First-principles data

At the r2SCAN level, FePt12Zn3 in P4/mmm shows a ΔEf of -0.35 eV/atom.
At the r2SCAN+rVV10 level, Sn₄Sb₃Se in #65 shows a spectral position of the reflectivity minimum of 620 nm and a reflectance at the local minimum of the reflection spectrum of 73 %.
According to HSE06, Ba₂GaNbO₆ in #225 has a computed lowest direct bandgap of 4.83 eV and a computed band gap including spin-orbit coupling of 4.80 eV.
At the r2SCAN+U level, hulsite (Fe₃O₂(BO₃)) shows a per-atom electron population of the occupied Fe(3d) states of 6.0, a centre of gravity of the occupied Fe 3d states with respect to the top of the valence band of -4.59 eV, a per-atom electron population of the occupied B(2p) states of 1.0, a centre of gravity of the occupied B 2p states with respect to the top of the valence band of -6.42 eV, a per-atom electron population of the occupied O(2p) states of 5.1 and a centre of gravity of the occupied O 2p states with respect to the top of the valence band of -4.66 eV.
According to r2SCAN, Ac(OH)3 in P63/m has a rigidity modulus of 18.6 GPa, a Young's modulus of 50.0 GPa, a Poisson ratio of 0.34, a density of 5.86 g/cm3, an inverse volume compressibility of 51.7 GPa and a universal elastic anisotropy index of 0.98.
At the r2SCAN+U level, MgMnO4 in C2221 shows a 400–700 nm absorption cross section per volume of a sphere in water in the small-particle limit of 7.5 μm²/μm³ and a 700–1350 nm absorption cross section per volume of a sphere in water in the small-particle limit of 0.93 μm²/μm³.
At the r2SCAN level, LaRh₂ZnSi in #129 shows a rigidity modulus of 52.2 GPa, a Young's modulus of 139 GPa, a Poisson ratio of 0.33, a density of 8.14 g/cm3, an inverse volume compressibility of 136 GPa and a universal elastic anisotropy index of 0.15.
According to r2SCAN, LaRuAsO in #129 has a rigidity modulus of 50.4 GPa, a Young's modulus of 130 GPa, a Poisson ratio of 0.29, a density of 7.54 g/cm3, an inverse volume compressibility of 99.7 GPa and a universal elastic anisotropy index of 0.71.
According to r2SCAN, YMgCo in #63 has a ρλ along the worst axis of 31.1 ×10⁻¹⁶ Ω m².
According to r2SCAN, La2CuAl7 in P4mm has an unscreened plasma energy of the conduction electrons of 2.88 eV, a minimum unscreened ħω_p over polarizations of 2.57 eV, a lowest volume plasmon energy Ep of 13.64 eV, a localized surface plasmon resonance quality factor −ε1/ε2 at 633 nm of 0.11, a percentage of solar radiation absorbed by an opaque slab of 37 % and a daylight transmission at 10 nm thickness of 17 %.
According to r2SCAN, Al4GeS7 in Pmn21 has a shortest Al–S distance of 2.18 Å and a shortest Ge–S distance of 2.46 Å.
At the r2SCAN level, YSc₃Mg₂ in #123 shows an average net Bader charge per Sc atom of 0.49 e and an average net Bader charge per Mg atom of -0.89 e.